Simulation summary

Calculations on In2O3 (Ia-3) with Ta on 1.56% of the In sites (4.8×10²⁰ cm⁻³) (periodic array of neutral dopants, site beside 6 O, at the undoped r2SCAN lattice, site symmetry 2, no spin-orbit coupling) with r2SCAN (remark: the same calculation in HSE06 missed its lab check; another form is close in energy, and other methods may prefer it) yield a Fermi level relative to the valence band maximum of 2.856 eV, an upward shift of the absorption onset energy of 1.223 eV, an electron effective mass from the plasma frequency of 0.395 m_0 and a bare plasma energy of 1.83 eV.

With TASK on r2SCAN geometries, we obtain for In-site-doped In2O3 (Ia-3) with [Te]/([Te] + [In]) = 3.12% (9.5×10²⁰ cm⁻³) (periodically repeated neutral dopants, site with 6 O neighbors and point symmetry 3, r2SCAN lattice constants of the pristine host, no SOC) (remark: the same calculation in HSE06 missed its lab check; another form is close in energy, and other methods may prefer it) a Fermi level relative to the valence band maximum of 3.847 eV, an upward shift of the absorption onset energy of 1.193 eV, an electron effective mass from the plasma frequency of 0.433 m_0 and a bare plasma energy of 1.74 eV.

With r2SCAN, we obtain for crystalline ZnSe (F-43m) containing 6.25 I_Se impurities per hundred Se sites (1.4×10²¹ cm⁻³) (periodic neutral impurities, r2SCAN lattice of the undoped host, spin-orbit coupling neglected) (remark: the same calculation in HSE06 missed its lab check; the sampled k-points may miss some valleys) a Fermi level relative to the valence band maximum of 3.209 eV, an upward shift of the absorption onset energy of 1.485 eV, an electron effective mass from the plasma frequency of 0.407 m_0 and a bare plasma energy of 2.16 eV.

Calculations on anatase TiO2 (I41/amd) doped with Cl on 1.56% of the O sites (9.1×10²⁰ cm⁻³) (neutral dopant superlattice, lattice fixed at the undoped r2SCAN value, C_s site, without SOC) with r2SCAN (remark: the same calculation in HSE06 missed its lab check; another form is close in energy, and other methods may prefer it) yield a Fermi level relative to the valence band maximum of 2.952 eV, an electron effective mass from the plasma frequency of 0.940 m_0 and a bare plasma energy of 1.16 eV.

Calculations on In2O3 (Ia-3) with Sb on 3.12% of the In sites (9.5×10²⁰ cm⁻³) (periodic array of neutral dopants, site beside 6 O, at the undoped r2SCAN lattice, site symmetry -3, no spin-orbit coupling) with TASK on r2SCAN geometries (remark: the same calculation in HSE06 missed its lab check; another form is close in energy, and other methods may prefer it; the Fermi level is uncertain) yield a Fermi level relative to the valence band maximum of 4.018 eV and an upward shift of the absorption onset energy of 1.376 eV.